Relaxed structures from a DFT study of CH2CHCHCH2 adsorbed on Rh(100)

They can include metastable forms and reference structures, such as a clean host or a free molecule. Learned potentials proposed many of the starting structures, and made any amorphous part.

A slab (C4H6Rh80), relaxed in rev-vdW-DF2 with the first 48 atoms held:
90
Lattice="10.7803 0 0 0 10.7803 0 0 0 22.5" pbc="T T F"
Rh 0 0 6
Rh 2.695 0 6
Rh 5.39 0 6
Rh 8.085 0 6
Rh 0 2.695 6
Rh 2.695 2.695 6
Rh 5.39 2.695 6
Rh 8.085 2.695 6
Rh 0 5.39 6
Rh 2.695 5.39 6
Rh 5.39 5.39 6
Rh 8.085 5.39 6
Rh 0 8.085 6
Rh 2.695 8.085 6
Rh 5.39 8.085 6
Rh 8.085 8.085 6
Rh 1.347 1.347 7.906
Rh 4.043 1.347 7.906
Rh 6.738 1.347 7.906
Rh 9.433 1.347 7.906
Rh 1.347 4.043 7.906
Rh 4.043 4.043 7.906
Rh 6.738 4.043 7.906
Rh 9.433 4.043 7.906
Rh 1.347 6.738 7.906
Rh 4.043 6.738 7.906
Rh 6.738 6.738 7.906
Rh 9.433 6.738 7.906
Rh 1.347 9.433 7.906
Rh 4.043 9.433 7.906
Rh 6.738 9.433 7.906
Rh 9.433 9.433 7.906
Rh 0 0 9.811
Rh 2.695 0 9.811
Rh 5.39 0 9.811
Rh 8.085 0 9.811
Rh 0 2.695 9.811
Rh 2.695 2.695 9.811
Rh 5.39 2.695 9.811
Rh 8.085 2.695 9.811
Rh 0 5.39 9.811
Rh 2.695 5.39 9.811
Rh 5.39 5.39 9.811
Rh 8.085 5.39 9.811
Rh 0 8.085 9.811
Rh 2.695 8.085 9.811
Rh 5.39 8.085 9.811
Rh 8.085 8.085 9.811
Rh 1.349 1.347 11.73
Rh 6.737 1.348 11.726
Rh 9.429 1.349 11.726
Rh 4.042 1.352 11.731
Rh 1.348 4.046 11.748
Rh 6.733 4.043 11.731
Rh 9.432 4.04 11.736
Rh 4.029 4.057 11.749
Rh 1.35 6.736 11.747
Rh 4.04 6.738 11.748
Rh 6.738 6.737 11.73
Rh 9.436 6.731 11.74
Rh 1.354 9.43 11.74
Rh 4.045 9.434 11.736
Rh 6.736 9.436 11.726
Rh 9.433 9.433 11.727
Rh 10.777 0.006 13.55
Rh 10.772 2.679 13.55
Rh 5.407 8.094 13.55
Rh 8.08 8.088 13.55
Rh 10.765 8.1 13.54
Rh 2.696 0.005 13.553
Rh 5.392 0.006 13.554
Rh 8.086 -0.001 13.555
Rh 2.697 2.676 13.551
Rh 5.39 2.696 13.556
Rh 8.079 2.694 13.554
Rh 5.41 5.389 13.551
Rh 8.081 5.389 13.554
Rh 10.777 5.387 13.613
Rh 2.698 8.09 13.613
Rh 2.701 5.385 13.676
C 1.797 5.288 15.737
C 0.364 5.523 15.683
C 2.802 6.307 15.737
C 2.548 7.736 15.684
H 2.115 4.288 16.05
H 3.807 6.002 16.046
H 0.018 6.524 15.979
H 1.541 8.068 15.975
H 10.53 4.725 16.118
H 3.336 8.361 16.122

A slab (C4H6Rh80), relaxed in rev-vdW-DF2 with the first 48 atoms held:
90
Lattice="10.7803 0 0 0 10.7803 0 0 0 22.5" pbc="T T F"
Rh 0 0 6
Rh 2.695 0 6
Rh 5.39 0 6
Rh 8.085 0 6
Rh 0 2.695 6
Rh 2.695 2.695 6
Rh 5.39 2.695 6
Rh 8.085 2.695 6
Rh 0 5.39 6
Rh 2.695 5.39 6
Rh 5.39 5.39 6
Rh 8.085 5.39 6
Rh 0 8.085 6
Rh 2.695 8.085 6
Rh 5.39 8.085 6
Rh 8.085 8.085 6
Rh 1.347 1.347 7.906
Rh 4.043 1.347 7.906
Rh 6.738 1.347 7.906
Rh 9.433 1.347 7.906
Rh 1.347 4.043 7.906
Rh 4.043 4.043 7.906
Rh 6.738 4.043 7.906
Rh 9.433 4.043 7.906
Rh 1.347 6.738 7.906
Rh 4.043 6.738 7.906
Rh 6.738 6.738 7.906
Rh 9.433 6.738 7.906
Rh 1.347 9.433 7.906
Rh 4.043 9.433 7.906
Rh 6.738 9.433 7.906
Rh 9.433 9.433 7.906
Rh 0 0 9.811
Rh 2.695 0 9.811
Rh 5.39 0 9.811
Rh 8.085 0 9.811
Rh 0 2.695 9.811
Rh 2.695 2.695 9.811
Rh 5.39 2.695 9.811
Rh 8.085 2.695 9.811
Rh 0 5.39 9.811
Rh 2.695 5.39 9.811
Rh 5.39 5.39 9.811
Rh 8.085 5.39 9.811
Rh 0 8.085 9.811
Rh 2.695 8.085 9.811
Rh 5.39 8.085 9.811
Rh 8.085 8.085 9.811
Rh 1.351 1.349 11.726
Rh 4.043 1.348 11.726
Rh 9.432 1.347 11.73
Rh 6.738 1.352 11.731
Rh 1.348 4.04 11.736
Rh 4.047 4.043 11.731
Rh 9.433 4.045 11.747
Rh 6.752 4.057 11.749
Rh 1.345 6.731 11.74
Rh 4.042 6.737 11.729
Rh 6.741 6.737 11.747
Rh 9.431 6.736 11.747
Rh 1.348 9.433 11.727
Rh 4.044 9.436 11.726
Rh 6.735 9.433 11.736
Rh 9.426 9.43 11.741
Rh 0.009 2.678 13.549
Rh 0.015 8.1 13.54
Rh 2.701 8.088 13.55
Rh 5.373 8.094 13.549
Rh 0.003 0.005 13.55
Rh 5.389 0.006 13.554
Rh 8.084 0.004 13.554
Rh 2.701 2.694 13.554
Rh 5.391 2.696 13.556
Rh 8.084 2.675 13.551
Rh 0.004 5.387 13.612
Rh 2.7 5.389 13.554
Rh 5.371 5.388 13.55
Rh 8.082 8.088 13.613
Rh 2.694 10.779 13.555
Rh 8.08 5.384 13.677
C 8.991 5.279 15.735
C 10.422 5.523 15.685
C 7.979 6.29 15.735
C 8.221 7.722 15.684
H 8.677 4.277 16.047
H 6.977 5.976 16.047
H 10.761 6.526 15.98
H 9.225 8.059 15.979
H 0.261 4.73 16.121
H 7.428 8.339 16.123

A slab (C4H6Rh80), relaxed in rev-vdW-DF2 with the first 48 atoms held:
90
Lattice="10.7803 0 0 0 10.7803 0 0 0 22.5" pbc="T T F"
Rh 0 0 6
Rh 2.695 0 6
Rh 5.39 0 6
Rh 8.085 0 6
Rh 0 2.695 6
Rh 2.695 2.695 6
Rh 5.39 2.695 6
Rh 8.085 2.695 6
Rh 0 5.39 6
Rh 2.695 5.39 6
Rh 5.39 5.39 6
Rh 8.085 5.39 6
Rh 0 8.085 6
Rh 2.695 8.085 6
Rh 5.39 8.085 6
Rh 8.085 8.085 6
Rh 1.347 1.347 7.906
Rh 4.043 1.347 7.906
Rh 6.738 1.347 7.906
Rh 9.433 1.347 7.906
Rh 1.347 4.043 7.906
Rh 4.043 4.043 7.906
Rh 6.738 4.043 7.906
Rh 9.433 4.043 7.906
Rh 1.347 6.738 7.906
Rh 4.043 6.738 7.906
Rh 6.738 6.738 7.906
Rh 9.433 6.738 7.906
Rh 1.347 9.433 7.906
Rh 4.043 9.433 7.906
Rh 6.738 9.433 7.906
Rh 9.433 9.433 7.906
Rh 0 0 9.811
Rh 2.695 0 9.811
Rh 5.39 0 9.811
Rh 8.085 0 9.811
Rh 0 2.695 9.811
Rh 2.695 2.695 9.811
Rh 5.39 2.695 9.811
Rh 8.085 2.695 9.811
Rh 0 5.39 9.811
Rh 2.695 5.39 9.811
Rh 5.39 5.39 9.811
Rh 8.085 5.39 9.811
Rh 0 8.085 9.811
Rh 2.695 8.085 9.811
Rh 5.39 8.085 9.811
Rh 8.085 8.085 9.811
Rh 1.356 1.348 11.717
Rh 4.043 1.348 11.725
Rh 6.735 1.348 11.724
Rh 9.431 1.347 11.717
Rh 1.34 4.049 11.73
Rh 4.044 4.043 11.728
Rh 9.432 4.042 11.734
Rh 6.747 4.057 11.741
Rh 1.329 6.738 11.743
Rh 4.041 6.738 11.731
Rh 1.34 9.427 11.729
Rh 4.044 9.433 11.727
Rh 6.747 9.419 11.741
Rh 9.432 9.433 11.734
Rh 6.749 6.738 11.752
Rh 9.432 6.738 11.755
Rh 0.007 0.022 13.537
Rh 8.082 0.023 13.539
Rh 0.007 2.672 13.537
Rh 8.081 2.672 13.539
Rh 2.697 0 13.552
Rh 5.388 0.002 13.552
Rh 2.697 2.695 13.552
Rh 5.388 2.693 13.552
Rh 0.042 5.361 13.6
Rh 2.698 5.387 13.551
Rh 5.369 5.386 13.55
Rh 0.042 8.115 13.599
Rh 2.698 8.089 13.551
Rh 5.369 8.09 13.55
Rh 8.054 5.364 13.682
Rh 8.053 8.112 13.682
C 9.28 5.19 15.507
C 9.277 8.286 15.508
H 10.288 5.664 15.617
H 10.284 7.811 15.616
C 8.125 6.008 15.738
C 8.124 7.465 15.738
H 9.259 4.17 15.898
H 9.257 9.305 15.899
H 7.262 5.537 16.22
H 7.26 7.934 16.221

A slab (C4H6Rh80), relaxed in rev-vdW-DF2 with the first 48 atoms held:
90
Lattice="10.7803 0 0 0 10.7803 0 0 0 22.5" pbc="T T F"
Rh 0 0 6
Rh 2.695 0 6
Rh 5.39 0 6
Rh 8.085 0 6
Rh 0 2.695 6
Rh 2.695 2.695 6
Rh 5.39 2.695 6
Rh 8.085 2.695 6
Rh 0 5.39 6
Rh 2.695 5.39 6
Rh 5.39 5.39 6
Rh 8.085 5.39 6
Rh 0 8.085 6
Rh 2.695 8.085 6
Rh 5.39 8.085 6
Rh 8.085 8.085 6
Rh 1.347 1.347 7.906
Rh 4.043 1.347 7.906
Rh 6.738 1.347 7.906
Rh 9.433 1.347 7.906
Rh 1.347 4.043 7.906
Rh 4.043 4.043 7.906
Rh 6.738 4.043 7.906
Rh 9.433 4.043 7.906
Rh 1.347 6.738 7.906
Rh 4.043 6.738 7.906
Rh 6.738 6.738 7.906
Rh 9.433 6.738 7.906
Rh 1.347 9.433 7.906
Rh 4.043 9.433 7.906
Rh 6.738 9.433 7.906
Rh 9.433 9.433 7.906
Rh 0 0 9.811
Rh 2.695 0 9.811
Rh 5.39 0 9.811
Rh 8.085 0 9.811
Rh 0 2.695 9.811
Rh 2.695 2.695 9.811
Rh 5.39 2.695 9.811
Rh 8.085 2.695 9.811
Rh 0 5.39 9.811
Rh 2.695 5.39 9.811
Rh 5.39 5.39 9.811
Rh 8.085 5.39 9.811
Rh 0 8.085 9.811
Rh 2.695 8.085 9.811
Rh 5.39 8.085 9.811
Rh 8.085 8.085 9.811
Rh 1.348 1.344 11.748
Rh 4.029 1.333 11.748
Rh 6.733 1.347 11.731
Rh 9.432 1.35 11.736
Rh 1.348 4.043 11.729
Rh 4.042 4.038 11.731
Rh 6.737 4.042 11.726
Rh 9.429 4.041 11.726
Rh 1.354 6.74 11.74
Rh 4.045 6.737 11.736
Rh 6.736 6.734 11.726
Rh 9.432 6.737 11.727
Rh 1.35 9.434 11.747
Rh 4.04 9.433 11.748
Rh 6.738 9.434 11.73
Rh 9.436 9.44 11.741
Rh 10.772 2.712 13.549
Rh 5.407 8.077 13.549
Rh 10.765 8.07 13.54
Rh 5.41 0.001 13.551
Rh 8.081 0.001 13.554
Rh 10.777 0.004 13.613
Rh 2.697 2.714 13.551
Rh 5.389 2.694 13.556
Rh 8.079 2.697 13.554
Rh 2.696 5.385 13.553
Rh 5.392 5.384 13.554
Rh 8.086 5.391 13.555
Rh 10.777 5.385 13.55
Rh 2.698 8.081 13.613
Rh 8.08 8.082 13.55
Rh 2.701 0.005 13.676
C 1.8 0.105 15.734
C 2.55 8.437 15.684
C 2.804 9.866 15.736
C 0.367 10.653 15.684
H 2.123 1.104 16.047
H 1.543 8.107 15.975
H 0.021 9.654 15.985
H 3.809 10.173 16.047
H 10.535 0.673 16.12
H 3.336 7.811 16.125

A slab (C4H6Rh80), relaxed in rev-vdW-DF2 with the first 48 atoms held:
90
Lattice="10.7803 0 0 0 10.7803 0 0 0 22.5" pbc="T T F"
Rh 0 0 6
Rh 2.695 0 6
Rh 5.39 0 6
Rh 8.085 0 6
Rh 0 2.695 6
Rh 2.695 2.695 6
Rh 5.39 2.695 6
Rh 8.085 2.695 6
Rh 0 5.39 6
Rh 2.695 5.39 6
Rh 5.39 5.39 6
Rh 8.085 5.39 6
Rh 0 8.085 6
Rh 2.695 8.085 6
Rh 5.39 8.085 6
Rh 8.085 8.085 6
Rh 1.347 1.347 7.906
Rh 4.043 1.347 7.906
Rh 6.738 1.347 7.906
Rh 9.433 1.347 7.906
Rh 1.347 4.043 7.906
Rh 4.043 4.043 7.906
Rh 6.738 4.043 7.906
Rh 9.433 4.043 7.906
Rh 1.347 6.738 7.906
Rh 4.043 6.738 7.906
Rh 6.738 6.738 7.906
Rh 9.433 6.738 7.906
Rh 1.347 9.433 7.906
Rh 4.043 9.433 7.906
Rh 6.738 9.433 7.906
Rh 9.433 9.433 7.906
Rh 0 0 9.811
Rh 2.695 0 9.811
Rh 5.39 0 9.811
Rh 8.085 0 9.811
Rh 0 2.695 9.811
Rh 2.695 2.695 9.811
Rh 5.39 2.695 9.811
Rh 8.085 2.695 9.811
Rh 0 5.39 9.811
Rh 2.695 5.39 9.811
Rh 5.39 5.39 9.811
Rh 8.085 5.39 9.811
Rh 0 8.085 9.811
Rh 2.695 8.085 9.811
Rh 5.39 8.085 9.811
Rh 8.085 8.085 9.811
Rh 1.345 1.348 11.737
Rh 4.045 1.349 11.728
Rh 6.745 1.342 11.739
Rh 9.438 1.343 11.748
Rh 1.349 4.04 11.728
Rh 4.043 4.044 11.725
Rh 6.738 4.04 11.73
Rh 9.433 4.041 11.734
Rh 1.344 6.744 11.73
Rh 4.043 6.737 11.728
Rh 6.735 6.736 11.738
Rh 9.427 6.741 11.743
Rh 1.338 9.446 11.743
Rh 4.036 9.436 11.729
Rh 6.735 9.433 11.734
Rh 9.439 9.432 11.74
Rh 2.709 0.005 13.549
Rh 5.372 8.083 13.547
Rh 5.383 0.004 13.551
Rh 0.008 2.721 13.555
Rh 2.707 2.7 13.551
Rh 5.394 2.692 13.554
Rh 8.081 2.701 13.553
Rh 0.001 5.389 13.55
Rh 2.692 5.394 13.555
Rh 5.387 5.384 13.554
Rh 8.084 5.38 13.557
Rh 0.014 8.066 13.55
Rh 2.696 8.085 13.552
Rh 8.061 8.091 13.61
Rh 8.105 10.744 13.609
Rh 0.021 0.023 13.704
C 8.053 8.691 15.647
C 8.614 10.038 15.611
C 10.071 10.17 15.676
C 10.769 0.623 15.778
H 10.198 1.545 15.941
H 10.621 9.249 15.924
H 7.023 8.62 16.014
H 8.027 0.076 16.064
H 8.708 7.908 16.062
H 1.001 0.628 16.186
